Computed values

When Cu3Zn (space group I4/mmm) is calculated with r2SCAN+D3(BJ)-ATM, the N(E) within ~0.4 eV of EF is 0.270 states/eV per atom. We ran rev-vdW-DF2 on S substituting for F in PtAgF6 (space group R-3) (1 in 24) and found that its N(E) within ~0.4 eV of EF is 0.619 states/eV per atom. We ran r2SCAN on a neutral Mo interstitial in BaMoO3 (space group P63/mmc) (40-atom cell) and found that its N(E) within ~0.4 eV of EF is 0.362 states/eV per atom. We ran PBEsol on bismuth replacing tin (next to 6 Pd and 3 Pt) in PdPtSn (space group P-62m, no. 189) (1 in 9) and found that its N(E) within ~0.4 eV of EF is 0.273 states/eV per atom. We ran r2SCAN on chromium replacing molybdenum in BaMoF6 (space group R-3, no. 148) (1 in 4) and found that its N(E) within ~0.4 eV of EF is 0.383 states/eV per atom, its DOS spin polarization near EF is 100 %, its total magnetic moment per cell is 8 Bohr magnetons and its highest spin moment of any atom is 2.363 Bohr magnetons. When Ni substituting for Cu in Y2Rh3Cu (space group R-3m) (1 in 4) is calculated with HISS, the N(E) within ~0.4 eV of EF is 0.563 states/eV per atom. When chlorine replacing oxygen in urania (space group Fm-3m, no. 225) (1 in 16) is calculated with PBEsol+U (remark: doubtful: the cells may be in different spin or electronic states, so their differences needn't come from the stated change), the N(E) within ~0.4 eV of EF is 0.210 states/eV per atom. When Zr8Zn7Cu (space group I4/mmm) (close pair) is calculated with HSE06, the N(E) within ~0.4 eV of EF is 0.470 states/eV per atom. We ran r2SCAN on bismuth replacing tin in Au4Sn3 (space group I-43d, no. 220) (1 in 12) and found that its N(E) within ~0.4 eV of EF is 0.350 states/eV per atom. We ran PBEsol on Y8CoCu3S4 (space group Cm, no. 8) and found that its N(E) within ~0.4 eV of EF is 0.637 states/eV per atom and its ΔE_mix vs. Cmcm Y2CuS and Cmcm Y2CoS is 6.089 meV per atom. When IrSn (space group Cmcm, no. 63) is calculated with optB86b-vdW, the N(E) within ~0.4 eV of EF is 0.435 states/eV per atom. When Cu2SbTe3 (space group Cc) is calculated with PBEsol, the N(E) within ~0.4 eV of EF is 0.457 states/eV per atom. We ran r2SCAN+D3(BJ) on Hf4TaSe10 (space group P-1, no. 2) and found that its N(E) within ~0.4 eV of EF is 0.263 states/eV per atom. We ran r2SCAN+rVV10 on a neutral rhodium-on-zirconium antisite defect in ZrMnRh2 (space group Fm-3m, no. 225) (32-atom cell) and found that its N(E) within ~0.4 eV of EF is 0.379 states/eV per atom, its DOS spin polarization near EF is -4.24 %, its total magnetic moment per cell is 40.89 Bohr magnetons and its highest spin moment of any atom is 4.178 Bohr magnetons. We ran PBEsol on a neutral cobalt-on-silicon antisite defect (site 1 of 3) in Mn3Co8Si5 (space group Pm-3m, no. 221) (32-atom cell) and found that its N(E) within ~0.4 eV of EF is 0.483 states/eV per atom, its DOS spin polarization near EF is 15.65 %, its total magnetic moment per cell is 35.01 Bohr magnetons and its highest spin moment of any atom is 2.960 Bohr magnetons. We ran PBEsol on ordered CaCuP0.5As0.5 (space group P-6m2, no. 187) and found that its N(E) within ~0.4 eV of EF is 0.233 states/eV per atom. When a neutral missing indium atom (site 3 of 5) in Ca3MgIn12 (space group P4/mmm, no. 123) (32-atom cell) is calculated with PBEsol, the N(E) within ~0.4 eV of EF is 0.484 states/eV per atom. When ScFe2Al4 (space group I4/mmm, no. 139) is calculated with mBEEF, the N(E) within ~0.4 eV of EF is 0.513 states/eV per atom, the DOS spin polarization near EF is -11.06 % and the highest spin moment of any atom is 2.073 Bohr magnetons. We ran HISS on a neutral missing scandium atom (next to 10 Sc and 2 Y) in YSc7 (space group Fm-3m, no. 225) (32-atom cell) and found that its N(E) within ~0.4 eV of EF is 1.364 states/eV per atom. When Zr substituting for Hf in HfGe2 (space group C2/c) (1 in 10) is calculated with optPBE-vdW, the N(E) within ~0.4 eV of EF is 0.289 states/eV per atom. When a neutral manganese-on-palladium antisite defect (site 3 of 5) in MnPd14Ga (space group P4/mmm, no. 123) (32-atom cell) is calculated with PBEsol, the N(E) within ~0.4 eV of EF is 1.126 states/eV per atom, the DOS spin polarization near EF is 6.50 %, the total magnetic moment per cell is 14.35 Bohr magnetons and the highest spin moment of any atom is 3.935 Bohr magnetons. We ran r2SCAN+SOC on a neutral missing zinc atom in LaScZn4 (space group F-43m, no. 216) (24-atom cell) and found that its N(E) within ~0.4 eV of EF is 0.642 states/eV per atom. We ran PBEsol on bromine replacing tellurium (site 1 of 2) in Y6GeTe3Se2 (space group C2/m, no. 12) (1 in 9) and found that its N(E) within ~0.4 eV of EF is 0.413 states/eV per atom. When silver replacing manganese in B2 MnPd (space group Pm-3m, no. 221) (25% Ag) is calculated with vdW-DF (remark: not the ground state), the N(E) within ~0.4 eV of EF is 0.437 states/eV per atom, the DOS spin polarization near EF is -39.00 %, the total magnetic moment per cell is 13.87 Bohr magnetons and the highest spin moment of any atom is 4.130 Bohr magnetons.